Computed values

At the DFT-HSE06 level, As at the In position in cubic indium(III) phosphide in F-43m, #216 (charge +1, spin 1/2, about Td symmetry, nucleus: P with 1 As at 2.47 Å and 3 In at 2.60 Å, with the most spin, mean of 4 alike) (remark: the isotropic part lacks core polarization) shows a ³¹P principal hyperfine coupling constant (smallest in magnitude) of 182 MHz, a middle principal phosphorus-31 HFC value by magnitude of 182 MHz and a largest-magnitude principal value of the ³¹P hyperfine tensor of 349 MHz.
At the DFT-HSE06 level, Li on Ga's site next to P on N's site in wurtzite GaN in P63mc (charge -1, spin 1/2, about C3v symmetry, nucleus: P with 3 Ga at 2.24 Å and 1 Li at 2.37 Å, part of the defect and with the most spin) (remark: the isotropic part lacks core polarization) shows a ³¹P principal hyperfine coupling constant (smallest in magnitude) of 382 MHz, a middle principal phosphorus-31 HFC value by magnitude of 382 MHz and a largest-magnitude principal value of the ³¹P hyperfine tensor of 983 MHz.
According to DFT-HSE06, Si on Ga's site next to a vacancy of Ga in zinc-blende GaP in F-43m (charge +1, spin 3/2, about Cs symmetry, nucleus: P with 4 Ga at 2.36 to 2.37 Å, 3.79 Å from the atom with the most spin) (remark: the ground state is unsure; the isotropic part lacks core polarization) has a ³¹P principal hyperfine coupling constant (smallest in magnitude) of 6.61 MHz, a middle principal phosphorus-31 HFC value by magnitude of 7.00 MHz and a largest-magnitude principal value of the ³¹P hyperfine tensor of 25.9 MHz.